Simulation summary

| Compound | Symmetry | System | Functional | Result |
|---|---|---|---|---|
| β-InSe | P6$_{3}$/mmc | - | r2SCAN+rVV10 | LTC in the direction of easiest heat flow at 300 K from the phonon Boltzmann equation at the r2SCAN level 12.02 W/mK |
| MgZr$_{3}$N | Pm-3m | - | r2SCAN meta-GGA | ratio of the second-largest to the largest principal plasma energy 1; solar absorption efficiency of a flat surface 46 %; visible light transmittance of a film 10 nm thick 24 %; −ε′/ε″ (633 nm) 0.00; power reflection coefficient at 633 nm 49 %; polarization-dependent reflectance difference (633 nm) 0 points |
| 9R-BaRuO$_{3}$ | - | (02-21) facet | r2SCAN meta-GGA | γ$_{surf}$ 1.01 J/m^2 |
| calcite-type GaBO$_{3}$ | - | - | a fit to the RPA's screening (on r2SCAN's bands) | screening wavenumber 1.54 Å⁻¹ |
| ScGaO$_{3}$ | P6$_{3}$cm | - | r2SCAN meta-GGA | aa component of the lattice thermal conductivity tensor at 300 K (BTE with r2SCAN force constants) 12.78 W/mK; κ$_{ph}$(300 K) parallel to b from the Peierls–Boltzmann equation at the r²SCAN level 12.78 W/mK; phonon thermal conductivity along the c axis at 300 K from r2SCAN Boltzmann transport calculations 13.27 W/mK; MFP below which phonons contribute 50% of κ$_{lat}$ at 300 K (r²SCAN, BTE) 58.1 nm; isotropic average of the lattice thermal conductivity tensor at 300 K without isotopic disorder (phonon Boltzmann equation, r2SCAN meta-GGA) 13.21 W/mK; four-phonon contribution to the total scattering rate of heat-carrying phonons at 300 K (BTE, r2SCAN) 3.6 % |
| NbIBr$_{2}$Cl | C2/m | - | r2SCAN+rVV10 | net magnetic moment μ 0.00 Bohr magnetons per atom |
| Mg$_{5}$Te$_{4}$S | I-4 | temperature: 600, bands: hse06, carriers: electrons, doping: 19 | r2SCAN's bands fitted to HSE06's (with spin-orbit coupling) | band-gap energy of the bands employed, from HSE06 with spin-orbit coupling (SOC) 3.05 eV |
| GaAl$_{4}$Sb$_{5}$ | Imm2 | - | AMSET without the carriers' screening of phonons (r2SCAN's bands fitted to HSE06's, with spin-orbit coupling) | POP share of the total hole scattering rate at 600 K (pure crystal) 85 %; thermoelectric power factor (PF) anisotropy ratio, best/worst axis, with hole doping optimized for the best axis (AMSET, T = 600 K) 1.1; p-type PF_max (AMSET, best axis, 600 K) 36.5 μW/(cm K²); AMSET electrical conductivity at 600 K for a hole concentration of 10¹⁹ cm⁻³ 202 S/cm; hole mobility at p = 10¹⁹ cm⁻³ and 600 K (AMSET) 126 cm²/(V s) |
| Cu$_{8}$In | P-31m | - | r2SCAN meta-GGA | net magnetic moment μ 0.00 Bohr magnetons per atom |
| ErO(NO3) | Aem2, No. 39 | - | r2SCAN meta-GGA | enthalpy of formation -1.83 eV/atom |
| Na4ZnTeO6 | C2 | - | HSE06, with r2SCAN's spin-orbit correction | computed photodiode band gap 4.05 eV |
| 1:2 ordered perovskite Ba$_{3}$MgTa$_{2}$O$_{9}$ | - | gap: HSE06, wavelength: 589, thickness: 500 | r2SCAN with independent particles and HSE06's gap, at long wavelengths | long-wavelength refractive index (IPA) 2.034; static birefringence Δn (IPA) 0.017 |